Computed values

At the r²SCAN level, interstitial H in TaIrGe (space group F-43m) shows a change in total cell magnetisation on addition of one hydrogen atom of 0.00 μ_B.

At the r²SCAN level, interstitial H in Mn5GeB2 (space group I4/mcm) shows a change in total cell magnetisation on addition of one hydrogen atom of 0.09 μ_B and a total moment difference M_tot(host) − M_tot(host + one H atom) of -0.09 μ_B.

According to r²SCAN, H_i in Y2NiSi (space group Amm2) has a change in total cell magnetisation on addition of one hydrogen atom of 0.00 μ_B.

According to r²SCAN, H_i in Ca2GaSi3 (space group Imm2) has a change in total cell magnetisation on addition of one hydrogen atom of 0.00 μ_B.

According to r²SCAN, H_i in Ni2GaSi3 (space group C222_1) has a change in total cell magnetisation on addition of one hydrogen atom of 0.00 μ_B.

According to r²SCAN+rVV10, H_i in TbYB4 (space group P6/mmm) (remark: 4f moments left out) has a change in total cell magnetisation on addition of one hydrogen atom of 0.00 μ_B.

At the r²SCAN level, H_i in MAX-phase Ti2GaC shows a change in total cell magnetisation on addition of one hydrogen atom of 0.00 μ_B.

At the r²SCAN level, H_i in titanium diarsenide (space group Pnma) shows a change in total cell magnetisation on addition of one hydrogen atom of 0.00 μ_B.